Formula & Symmetry & Case & Method & Calculated band gap [eV] \\
\hline
Zn4Hg2SeSTe4 & C2, monoclinic & lattice parameters set to Cd4Hg2SeSTe4 values & HSE06 & 0.69 \\